Compound  Space group  Case  Theory  Remark  Result
Ta3WS6Se2  Imm2  -  optPBE-vdW  -  density of states within about 0.4 eV of the Fermi level 0.521 states/eV per atom
BaGaSnSb3  P21/m, No. 11  neutral Sb-site vacancy (VSb) (next to 3 Sn), periodic cell with 24 atoms  MS-B86bl  -  density of states within about 0.4 eV of the Fermi level 0.292 states/eV per atom
hexagonal Mn3Ge  -  Ag dopant on a Ge site (AgGe), substitution level 1/6  DFT (PBEsol)  -  density of states within about 0.4 eV of the Fermi level 1.281 states/eV per atom; spin polarisation near the Fermi level 43.58 %; net spin moment of the cell 22.04 μB; largest spin moment on one atom 1.436 μB
Zr2ZnAl  I4/mmm, No. 139  -  HISS  -  density of states within about 0.4 eV of the Fermi level 0.571 states/eV per atom
Mg2Zr4CN  P-3m1  neutral N vacancy, 32-atom cell  DFT-LDA  -  density of states within about 0.4 eV of the Fermi level 0.696 states/eV per atom
Pt7Ni  Fm-3m, No. 225  Fe dopant on a Ni site (FeNi), substitution level 1/4  HSE06 hybrid DFT  doubtful: the cells may be in different spin or electronic states, so their differences needn't come from the stated change  density of states within about 0.4 eV of the Fermi level 0.613 states/eV per atom; spin polarisation near the Fermi level -32.55 %; net spin moment of the cell 19.42 μB; largest spin moment on one atom 3.811 μB
TaMo4Se10  P1, No. 1  -  HSE06+D3(BJ)  -  density of states within about 0.4 eV of the Fermi level 0.242 states/eV per atom
alpha-NbPd3  -  -  DFT-LDA  -  density of states within about 0.4 eV of the Fermi level 0.522 states/eV per atom
RhAl5  I4/mcm, No. 140  neutral Al-site vacancy (VAl) (9-fold site), periodic cell with 48 atoms  optB88-vdW  -  density of states within about 0.4 eV of the Fermi level 0.335 states/eV per atom
NbNi2Si2  I4/mmm, No. 139  neutral Nb antisite on the Ni site (NbNi), periodic cell with 25 atoms  v2-sregTM  -  density of states within about 0.4 eV of the Fermi level 0.492 states/eV per atom
Nb3In  P4/mmm, No. 123  Sn dopant on an In site (SnIn), substitution level 1/8  DFT (PBEsol)  -  density of states within about 0.4 eV of the Fermi level 0.665 states/eV per atom
ScHf4N4  I4/m, No. 87  neutral Sc-site vacancy (VSc), periodic cell with 36 atoms  HSEsol  -  density of states within about 0.4 eV of the Fermi level 0.255 states/eV per atom